Calculated properties

InGaZnO$_{4}$ (amorphous, quench rate = 3 K/ps), O atom (neighbours Zn at 1.94 Å (which has 4 O), Zn at 2.05 Å (4 O), In at 2.19 Å (6 O), Zn at 2.22 Å (5 O); 2.35 Å from the defect) at interstitial H (charge 0; as H on metal; nearest metals Zn at 1.8 Å, Zn at 2.1 Å, In at 2.6 Å, Zn at 2.8 Å and In at 3.1 Å)
functional: HSE06 on r2SCAN geometries
remark: a learned potential made the glass; the structure isn't a minimum in HSE06; this form is never the stable one in HSE06
isotropic ¹⁷O hyperfine coupling: -17.7 MHz
principal ¹⁷O hyperfine value (smallest in size): 0.2 MHz
principal ¹⁷O hyperfine value (middle in size): 0.5 MHz
principal ¹⁷O hyperfine value (largest in size): -53.7 MHz